An O atom (bonded to 3 In and 1 Zn; 3.71 Å from the defect) at interstitial H (charge +1; as a hydroxyl; nearest metals Zn at 2.4 Å, Zn at 2.4 Å, Zn at 2.5 Å, Zn at 2.6 Å and In at 2.8 Å) in amorphous In-Zn oxide (In:Zn = 1:2) was studied in HSE06 on r2SCAN geometries (remark: such values missed their lab check; a learned potential made the glass), where its ¹⁷O QCC (C_Q) equals -2.29 MHz.

Within r2SCAN on HSE06 geometries, Zn incorporated on the Sn sublattice in tetragonal rutile O₂Sn (charge +2, spin 2, about C2v symmetry, nucleus: Sn with 6 O at 2.01 to 2.16 Å, 2.16 Å from the atom with the most spin, mean of 2 alike) (remark: a lower, rearranged state exists; the isotropic part lacks core polarization) is found to have a Fermi contact term of the ¹¹⁹Sn hyperfine interaction of 41.4 MHz and an A_dip(¹¹⁹Sn) (A∥ = A_iso + 2A_dip) of 1.35 MHz.

An ordered monolayer of the sulfonic acid C18H38O3S (R-SO3H → RSO3* + H*, R = octadecyl, H* on a surface anion) on bare α-Al2O3(1-102) (4.11 molecules per nm², 1 per cell) was studied in rev-vdW-DF2 (remark: this kind of calculation missed its lab check; such changes were mostly too negative), where its ΔΦ (vacuum level shift, no band bending) equals -1.16 eV.

The reaction O-H* + SiF4 → O-SiF3* + HF (first ligand exchange) on α-cristobalite SiO2(101) with 4.9 single silanols per nm² (1.63 nm² cell) was studied in HSE06-D3(BJ)//r2SCAN+rVV10 (remark: r2SCAN+rVV10 missed its lab check on barriers), where its barrier height ΔE‡ referenced to the adsorbed reactant state equals 0.86 eV, its ΔE‡ relative to separated reactants equals 0.54 eV, its reverse barrier height measured from the adsorbed product state equals 0.87 eV and its effective activation barrier E_eff (maximum height of any state above any preceding state, desorption included) equals 0.86 eV.

Mn incorporated on the Si sublattice in 3C-CSi (F-43m) (charge q = 0, 2S = 3) was studied in r2SCAN (remark: rough, as its electronic state depends on the k-points; rough, as an atom is too loosely held to be harmonic; sensitive to a small gap between the defect's levels), where its on-site force constant of Mn along the softest direction equals 18.0 eV/Å², its on-site force constant of Mn along the intermediate principal axis equals 20.0 eV/Å² and its largest eigenvalue of the on-site force-constant matrix of Mn equals 20.0 eV/Å².

Within r2SCAN, an In atom (bonded to 5 O; 2.94 Å from the defect) at interstitial H (charge -1; as a hydroxyl; nearest metals Zn at 2.5 Å, In at 2.7 Å, In at 2.9 Å, In at 2.9 Å and In at 3.1 Å) in amorphous InZnO_x (In/Zn = 5/1) (remark: not checked against measurements; a learned potential made the glass; it may ionize in a larger cell; metals trap two of the electrons, and in HSE06 such forms are almost never as stable as charge +1; includes a lasting rearrangement of the glass; without the cell's charged background, about 0.2 eV higher per unit of positive charge; with the core hole its sign may differ) is found to have an initial-state ΔBE(In 1s) vs. the In mean in the defect-free film of 0.35 eV and an initial-state In 1s core-level shift (CLS) from the same atom's binding energy in the pristine structure of 0.14 eV.

A C atom (bonded to H and 2 C; one of 3 alike) of intact adsorbed pyridine on hydroxylated monoclinic HfO2(-111), with 2.3 terminal OH, 2.3 bridging OH and 2.3 H2O per nm² (coverage 0.76 per nm²) was studied in HSE06 ΔSCF on r2SCAN+rVV10 geometries (remark: its lab check passed, but had no case like this), where its C 1s core-level binding energy (CLBE, from the surface's pre-adsorption vacuum level, aligned to one measured peak) equals 290.72 eV.

Within HSE06 on r2SCAN geometries, an O atom (bonded to 2 In and 2 Ga; 3.55 Å from the defect) at an O vacancy (charge +2; the missing O was bonded to 1 In, 2 Ga and 1 Zn; nearest metals In at 2.0 Å, Ga at 2.0 Å, Zn at 2.2 Å, Ga at 2.4 Å and Ga at 3.4 Å) in amorphous 2:3:1 indium-gallium-zinc oxide (remark: such values missed their lab check; a learned potential made the glass; includes a lasting rearrangement of the glass) is found to have a ¹⁷O QCC (C_Q) of 2.15 MHz.

Within PBEsol at r2SCAN's lattice, interstitial H adjacent to Ti incorporated on the Hf sublattice in HfO₄Zr (Pc) (polar orthorhombic polymorph, Hf/Zr ordered in alternate (001) layers, net charge 0, local symmetry C1) is found to have a H-O bond distance at the defect site of 0.988 Å and a H···O distance from the defect H atom to the nearest acceptor it points toward of 2.069 Å.

outward diffusion of C at the stepped Ru(10-15) surface (1.0 C atoms/nm², from its most stable site up to 2.15 Å deep to that on the surface) was studied in RPBE on rescaled rev-vdW-DF2 geometries (remark: not checked against measurements; a lower route may have been missed; not the effective barrier, as the route passes a lower minimum that would trap the atom), where its energy of the saddle point relative to the starting site, without zero-point energy equals 0.09 eV.

Within HSE06, interstitial H adjacent to Mg on a lattice site in cubic diamond (C) (charge 0, spin 1/2, about Cs symmetry, nucleus: Mg with 1 H at 1.56 Å and 10 C at 1.80 to 2.49 Å, part of the defect, 1.8 Å from the atom with the most spin) (remark: the isotropic part lacks core polarization) is found to have an isotropic hyperfine constant a(²⁵Mg) of 15.6 MHz and an anisotropic ²⁵Mg hyperfine coupling constant b (A∥ = a + 2b) of -7.45 MHz.

Within LAK on r2SCAN geometries, a Zn atom (bonded to 5 O; 2.50 Å from the defect) at interstitial H (charge +1; as a hydroxyl; nearest metals Zn at 2.2 Å, Zn at 2.3 Å, Zn at 2.5 Å, Zn at 2.7 Å and Zn at 2.7 Å) in amorphous InZnO_x (In/Zn = 1/3) (remark: such values missed their lab check; a learned potential made the glass) is found to have a ⁶⁷Zn quadrupole coupling constant (C_Q) of 21.8 MHz.

Sn on a lattice site adjacent to Au on a lattice site in Si (total magnetization (μB): 1 for q = 0, 0 for q = -1) was studied in r2SCAN, where its ΔQ (0/-1) equals 2.32 amu^½ Å and its maximum displacement of any atom between the q = 0 and q = -1 geometries equals 0.12 Å.

the aqueous cleavage of the Si-Si bond of SiF3-SiH2PH2 (a cluster model of phosphorus-doped silicon) by F⁻ (microsolvated by 3 extra waters, 1 mol/L etchant, associative route) was studied in r2SCAN-D4/SMD//B3LYP-D4 (remark: this method missed its lab check; the change with temperature is unreliable), where its log10 of the Eyring rate constant per bond (s⁻¹) at 80 °C and 1 M etchant equals 3.7.

Within r2SCAN on r2SCAN+rVV10 geometries, a surface O atom (bonded to H and Zn; accepting an H bond from O; 0.7 Å above the adsorbate-free surface's top heavy atom) beside reacted H2O2 (split into HO2 (on Zn) and H (on O)) on (0001) face of wurtzite-structure ZnO after hydroxylation, carrying 5.6 OH bridges per nm² (surface coverage 0.92 nm⁻²) (remark: the slab has an unscreened polarization field; other products may be lower) is found to have a Bader effective charge of oxygen in the ground state of -1.26 e and a Bader charge of O with the core hole (hole charge included) of -0.78 e.

Within LAK on r2SCAN geometries, an O atom (bonded to 1 In and 2 Ga; 3.38 Å from the defect) at interstitial H (charge -1; as H on metal; nearest metals In at 1.8 Å, In at 1.9 Å, Ga at 2.6 Å, Ga at 3.0 Å and Ga at 3.1 Å) in amorphous InGaO_x (In/Ga = 1/2) (remark: such values missed their lab check; a learned potential made the glass; usually not the lowest form at this charge; includes a lasting rearrangement of the glass) is found to have a ¹⁷O QCC (C_Q) of 4.77 MHz.